Calculated properties

According to DFT (PBEsol), a neutral K monovacancy in CuKS (#194) (24-atom supercell) (remark: doubtful) has a total magnetic moment per cell of 0.455 μ_B and a maximum atom-resolved spin moment of 0.032 μ_B.
According to rVV10, neutral F at an interstitial site in InBi2Sb3Te9 (#156) (45-atom supercell) (remark: doubtful) has a total magnetic moment per cell of 0.337 μ_B and a maximum atom-resolved spin moment of 0.060 μ_B.
At the vdW-DF2 level, a Li-on-Mo substitution in MoCuO4-III (1 out of 4) (remark: not the ground state; doubtful: the moment doesn't fit the electron count, so bands are partly filled on this k-mesh) shows a total magnetic moment per cell of 1.808 μ_B and a maximum atom-resolved spin moment of 0.758 μ_B.
At the r2SCAN meta-GGA level, a neutral Ta monovacancy in TaGaO4 (#30) (24-atom supercell) shows a total magnetic moment per cell of 5 μ_B and a maximum atom-resolved spin moment of 0.962 μ_B.
According to WC, K8BC7 (#3) (distant pair) has a total magnetic moment per cell of 2 μ_B and a maximum atom-resolved spin moment of 0.535 μ_B.
At the r²SCAN+rVV10 level, a Ga-on-Ni substitution in NiC2N2S2 (#12) (1 out of 4) shows a total magnetic moment per cell of 5 μ_B and a maximum atom-resolved spin moment of 1.328 μ_B.
According to r2SCAN meta-GGA, a neutral Hg monovacancy in HgSrO2 (#166) (28-atom supercell) has a total magnetic moment per cell of 2 μ_B and a maximum atom-resolved spin moment of 0.725 μ_B.
At the DFT (PBEsol) level, Li substituting for Ge in thortveitite-type Sc2Ge2O7 (C2/m) (1 in 6) (remark: doubtful: the cell isn't fully relaxed) shows a total magnetic moment per cell of 3 μ_B and a maximum atom-resolved spin moment of 0.544 μ_B.
According to vdW-DF-cx, a neutral Al self-interstitial in Al7P5As2 (#160) (56-atom supercell) (remark: doubtful: the moment doesn't fit the electron count, so bands are partly filled on this k-mesh) has a total magnetic moment per cell of 0.584 μ_B and a maximum atom-resolved spin moment of 0.014 μ_B.
According to DFT (PBEsol), a Sn-on-vanadium substitution in VSr2N3 (#15) (1 out of 4) has a total magnetic moment per cell of 0.987 μ_B and a maximum atom-resolved spin moment of 0.144 μ_B.
According to optB86b-vdW, neutral H at an interstitial site in SnSrP2O8 (#147) (36-atom supercell) has a total magnetic moment per cell of 1 μ_B and a maximum atom-resolved spin moment of 0.433 μ_B.
At the HSE06 hybrid DFT level, neutral H at an interstitial site in IrRuMoO6 (#156) (36-atom supercell) (remark: doubtful) shows a total magnetic moment per cell of 7.404 μ_B and a maximum atom-resolved spin moment of 1.792 μ_B.